Computed values

r2SCAN on r2SCAN+rVV10 geometries run on clean (0001) surface of ruthenium, C atom (bonded to 3 H and C; one of 3 alike) of intact adsorbed NEt3, adsorbate coverage of 0.99 per nm² finished: Bader charge of C (ground state) = 0.00 e, range of the initial-state C 1s shifts over the like atoms (highest less lowest) = 0.17 eV
r2SCAN on r2SCAN+rVV10 geometries run on Ir(111), with a quarter layer of O in fcc hollows (2×2), C atom (in CO; bonded to O, and to 3 Ir of the surface) of reacted Mo(CO)6 (split into C5MoO5 (on Ir and O) and CO (on Ir)), coverage 0.98 per nm² (remark: other products may be lower) finished: Bader charge of C (ground state) = 0.79 e, Bader charge of C (with the core hole, counting its charge) = 0.04 e, adsorbate's gain of Bader electrons with the core hole (which overstates the charge transfer) = 1.19
r2SCAN on r2SCAN+rVV10 geometries run on (101)-oriented α-cristobalite SiO2 with a single-silanol surface concentration of 4.9 × 10¹⁴ cm⁻², C atom (in C8H13HfO; bonded to H, 2 C and Hf; one of 4 alike) of the adsorbed product of the step O-H* + Hf(MeCp)2Me(OMe) → O-Hf(MeCp)Me(OMe)* + MeCpH, adsorbate coverage of 0.61 per nm² (remark: the product may have lower forms) finished: Bader charge of C (ground state) = -0.19 e, Bader charge of C (with the core hole, counting its charge) = -1.29 e, adsorbate's gain of Bader electrons with the core hole (which overstates the charge transfer) = 0.09
r2SCAN on r2SCAN+rVV10 geometries run on clean RuAl(110) slab, C atom (bonded to 3 F, and to Ru of the surface) of intact adsorbed CF3, adsorbate coverage of 1.00 per nm² (remark: at best metastable, as a reacted form is lower) finished: Bader charge of C (ground state) = 1.51 e, Bader charge of C (with the core hole, counting its charge) = 0.79 e, adsorbate's gain of Bader electrons with the core hole (which overstates the charge transfer) = 0.71
r2SCAN run on monoclinic HfO2, C-N pair (C_O–N_O), charge +3, on the O site with 3 Hf at 2.04 to 2.14 Å, atom: C with 1 N at 1.18 Å and 2 Hf at 2.41 to 2.47 Å, part of the defect finished: Bader charge of C (ground state) = 0.71 e
r2SCAN on r2SCAN+rVV10 geometries run on bare α-Al2O3(0001), C atom (bonded to H and 2 C, and to Al of the surface) of intact adsorbed ZrCp(NMe2)3, coverage 0.73 per nm² (remark: partly dissociated, with a bond stretched by over 18%; at best metastable, as a reacted form is lower) finished: Bader charge of C (ground state) = -0.41 e, Bader charge of C (with the core hole, counting its charge) = -1.39 e, adsorbate's gain of Bader electrons with the core hole (which overstates the charge transfer) = 0.16
r2SCAN on r2SCAN+rVV10 geometries run on Si(100)-(2×1), with one Cl on each dimer atom, C atom (in C3H6O2; bonded to 2 H and 2 C) of reacted EtCOOH (inserted into a surface Si-Si bond), coverage 0.85 per nm² (remark: other products may be lower) finished: Bader charge of C (ground state) = 0.06 e, Bader charge of C (with the core hole, counting its charge) = -1.11 e, adsorbate's gain of Bader electrons with the core hole (which overstates the charge transfer) = 0.22
r2SCAN on r2SCAN+rVV10 geometries run on bare W(110), C atom (bonded to 2 H and 2 C) of intact adsorbed EtCOOH, coverage 0.88 per nm² finished: Bader charge of C (ground state) = 0.03 e, Bader charge of C (with the core hole, counting its charge) = -1.07 e, adsorbate's gain of Bader electrons with the core hole (which overstates the charge transfer) = 0.47